[binary-encounter-Bethe (BEB) theory on G0W0 levels//ωB97X-D3(BJ)] gaseous WOI2, name: diiodooxotungsten (remark: not checked against measurements): total electron-impact ionization cross section at 10 eV = 0.203 Å², total electron-impact ionization cross section at 12 eV = 1.59 Å², total electron-impact ionization cross section at 15 eV = 4.66 Å², total electron-impact ionization cross section at 20 eV = 8.96 Å², total electron-impact ionization cross section at 30 eV = 13.9 Å², total electron-impact ionization cross section at 50 eV = 16.9 Å²
[binary-encounter-Bethe (BEB) theory on G0W0 levels//ωB97X-D3(BJ)] gaseous WCp(CO)2(NO), name: dicarbonyl(cyclopentadienyl)(nitrosyl)tungsten (remark: not checked against measurements): total electron-impact ionization cross section at 50 eV = 25.0 Å², total electron-impact ionization cross section at 70 eV = 26.7 Å², total electron-impact ionization cross section at 100 eV = 26.4 Å², total electron-impact ionization cross section at 200 eV = 21.4 Å², total electron-impact ionization cross section at 500 eV = 12.9 Å², total electron-impact ionization cross section at 1000 eV = 7.87 Å²
[hybrid DFT (HSE06)] near-interfacial O_i defect in an a-Al₂O₃/a-In₃GaZn₂O₈ stack, within amorphous In₃GaZn₂O₈ at 2.8 Å from interface 1, bonding changes from 1 In + 1 O + 1 Zn at charge +2 to 1 Al + 2 In + 1 Zn at charge -2 (remark: one site in one model; shallow levels aren't counted; its depth differs with its charge): stable charge state q at E_F = E_V (amorphous In₃GaZn₂O₈) = 2 e, defect charge state with the Fermi level at the conduction band edge of amorphous In₃GaZn₂O₈ = -2 e
[r²SCAN on HSE06 geometries] 4H-SiC in P63mc, Sc on Si's site, 4H polytype, charge 0, spin 1/2, on the quasi-cubic site of Si, about Cs symmetry, nucleus: C with 3 Si at 1.86 to 1.88 Å and 1 Sc at 2.16 Å, with the most spin (remark: in a test radical the isotropic part was over 25% off the all-electron value): ¹³C Fermi contact term a = 78.2 MHz, ¹³C anisotropic hyperfine parameter b (A∥ = a + 2b) = 46.4 MHz
[DFT (r2SCAN)] N dangling bond (back-bonded to two Ga and one Al) with added F near the Al₂O₃/Al₀.₂₅Ga₀.₇₅N(0001) interface, 1.3 Å inside Al₀.₂₅Ga₀.₇₅N from interface 2, Al₂O₃/Al₀.₂₅Ga₀.₇₅N on the (000-1) N face (remark: one site in one model; the site was built around H, so may be tight; a lower structure may be missing; not checked against measurements): F binding energy, E_F at the valence band top of Al₀.₂₅Ga₀.₇₅N, reference interstitial F 5.1 Å into Al₀.₂₅Ga₀.₇₅N, positive when bound = 2.83 eV
[r²SCAN on r²SCAN+rVV10 geometries] non-crystalline SiC hydrogenated to 42 at.% H (cell formula Si₄₀C₄₄H₆₀), reaction Si-H + H2S → Si-SH + H2 of one molecule with one Si-H bond, averaged over 3 representative bonds (remark: barely checked against measurements; the glass is a bond-switching model; probably about 0.2 eV too low, to judge by coupled cluster on molecules): energy of the activated complex relative to the free gas and the bare glass = 2.88 eV, E_act with respect to the molecule's most favorable state next to the bond = 2.35 eV
[hybrid DFT (HSE06)] diamond cubic Si in Fd-3m, Au on Si's site next to interstitial Cr, charge +1, spin 1, about C3v symmetry, nucleus: Si with 4 Si at 2.34 to 2.41 Å and 1 Cr at 2.50 Å, 2.5 Å from the atom with the most spin, mean of 3 alike (remark: may be spin-contaminated): Voronoi atomic spin population ρ = 0.030 electrons, spin-up minus spin-down s occupation in the atom's PAW sphere = -0.005 electrons, integrated p spin density inside the atomic PAW sphere = -0.005 electrons, N_d↑ − N_d↓ in the atom's PAW sphere = 0.005 electrons
[DFT (r2SCAN)] amorphous oxide with a metal composition of In:Ga:Zn = 4:1:1, O atom (bonded to 2 In, 1 Ga and 1 Zn; 3.04 Å from the defect) at an O vacancy with one H 3.6 Å away (charge -1; as H on metal; the missing O was bonded to 2 In, 1 Ga and 1 Zn; the metals nearest to the vacant site are Zn at 1.8 Å, In at 1.8 Å, Zn at 2.5 Å, In at 2.7 Å and In at 3.5 Å) (remark: not checked against measurements; a learned potential made the glass; it may ionize in a larger cell; metals trap two of the electrons, and in HSE06 such forms are almost never as stable as charge +1; without the cell's charged background, about 0.2 eV higher per unit of positive charge; with the core hole its sign may differ): initial-state O 1s core-level shift (CLS) from the mean O binding energy in the defect-free film = 0.49 eV, initial-state contribution to the O 1s binding energy shift, referenced to the same atom with no defect present = 0.22 eV
[RPBE on rescaled rev-vdW-DF2 geometries] Cl in-diffusion at Si-terminated tetragonal MoSi₂(112), 1.2 × 10¹⁴ Cl atoms/cm², migration from the most favorable site no deeper than 2.15 Å to the most favorable one 2.15–4.3 Å deep (remark: not checked against measurements; a host atom moved far off its site; metastable, as a structure with a displaced host atom lies over 1 eV lower; the saddle leads to a state with a displaced host atom; not the effective barrier, as the route passes a lower minimum that would trap the atom): transition-state energy relative to the initial state, excluding zero-point energy = 1.06 eV
[TASK on r²SCAN geometries] iodine-doped In₂O₃ (Ia-3) with [I_O] = 1.9×10²¹ cm⁻³ (4.17% of that sublattice), periodic dopants in charge state q = 0, undoped lattice parameters from r2SCAN, w/o SOC (remark: not checked against measurements): calculated undoped band-gap energy E_g0 = 2.665 eV
[r²SCAN on HSE06 geometries] anatase TiO₂ in I4₁/amd, tetragonal, substitutional Bi impurity at the Ti site (Bi(Ti)), charge 0, spin 1/2, about D2d symmetry, nucleus: O with 2 Ti at 1.97 to 1.99 Å and 1 Bi at 2.18 Å, 2.18 Å from the atom with the most spin, mean of 2 alike (remark: this charge is never the stable one; in a test radical the isotropic part was over 25% off the all-electron value): ¹⁷O isotropic hyperfine coupling constant = -26.5 MHz, anisotropic ¹⁷O hyperfine coupling constant b (A∥ = a + 2b) = -17.4 MHz
[PBEsol on r²SCAN geometries] nickel interstitial in amorphous GeS₂, net charge +2, Fermi energy at midgap, cell average over ground-state sites (remark: not checked against measurements; a learned potential made the glass; the guest binds to a flaw of the glass in some cells): solution energy referenced to bulk Ni = 1.13 eV, solution energy relative to a free Ni atom = -4.33 eV
[DFT (r2SCAN)] wurtzite GaN, complex of a substitutional O impurity at the N site and a substitutional B impurity at the Ga site (O(N)–B(Ga)), charge +1, Cs symmetry, local vibrational mode: the 2nd highest of 10: KE(defect B)/KE(mode) = 0.67, fraction of the mode's kinetic energy on one N atom 1.54 Å from the defect B atom = 0.11, fraction of the mode's kinetic energy on an N atom 1.53 Å from the defect's B (larger fraction of 2 such atoms) = 0.08, mode kinetic energy fraction on N at 1.53 Å from the defect B atom (lower value of 2 such neighbors) = 0.08, angle between the c axis and the displacement of the defect B atom = 19 °
[TASK on r²SCAN+rVV10 geometries] orthorhombic (Pca2_1) HfO₂(001) ferroelectric capacitor with Ti-terminated TiN(111) electrodes at zero bias, 8 cation planes thick, rock-salt TiN strained to fit the film, abrupt single-domain model, polarization counted from cubic fluorite, with 1/2 F added for each outermost cation at its top interface, polarized away from the top interface (remark: not checked against measurements): electron barrier shift ΔΦ_e at the upper interface (nonstoichiometric minus stoichiometric) = 0.18 eV
[DFT (r2SCAN)] amorphous oxide with a metal composition of In:Ga:Zn = 5:1:6, O atom (bonded to 3 In and 1 Zn at 1.98 to 2.25 Å), no defects, quench #7 (remark: such values missed their lab check; a learned potential made the glass): ¹⁷O C_Q = 1.98 MHz, η_Q = 0.08
[harmonic transition-state theory on RPBE//rev-vdW-DF2] the reaction SiH3CH3* → SiH2CH3* + H* on Co/Si-terminated CoSi(100) precovered with 8.5 Cl per nm², 1.17 nm² cell (remark: the surface itself rearranges; the layer rearranges into a higher form than its reference, and a lower one may exist): log10 of the site-normalized backward rate constant in s⁻¹ at unit coverages, 300 °C = 8.3